Simulation summary

Compound  Space group  Case  Functional  Remark  Result
cubic BAs  F-43m  Li_B  r2SCAN with HSE06 band edges  -  zero-phonon line (ZPL) for hole capture at q = -2 1.01 eV
Si2CN4  Aea2  La_C  HSE06  not checked against measurements  no-phonon line energy for electron trapping by the defect in charge state 0 3.32 eV; Franck–Condon relaxation energy on electron trapping by the 0 charge state 1.52 eV; emission peak energy for radiative electron capture in charge state 0 1.79 eV; emission linewidth at 300 K for electron capture by the 0 charge state 0.78 eV
InAl7N8  Cm  Sr_In, ordered alloy  DD-RSH-CAM  a charge may not be stable; this method missed its lab check on levels  no-phonon line energy for electron trapping by the defect in charge state 0 3.11 eV; Franck–Condon relaxation energy on electron trapping by the 0 charge state 0.90 eV; ⟨ħω⟩ (e⁻ capture, initial q = 0) 71 meV; S (Huang–Rhys, lower bound) for e⁻ capture at q = 0 12.7; classical barrier for electron capture by multiphonon emission at a center of charge 0 1.35 eV; emission peak energy for radiative electron capture in charge state 0 2.21 eV
HfZrO4  P-1  Sr on Hf's site, an ordered alloy  r2SCAN with HSE06 band edges + a polaron self-interaction correction  a charge may not be stable  no-phonon line energy for electron trapping by the defect in charge state -1 4.08 eV; Franck–Condon relaxation energy on electron trapping by the -1 charge state 1.32 eV; ⟨ħω⟩ (e⁻ capture, initial q = -1) 65 meV; S (Huang–Rhys, lower bound) for e⁻ capture at q = -1 20.4; classical barrier for electron capture by multiphonon emission at a center of charge -1 1.43 eV; emission linewidth at 300 K for electron capture by the -1 charge state 0.75 eV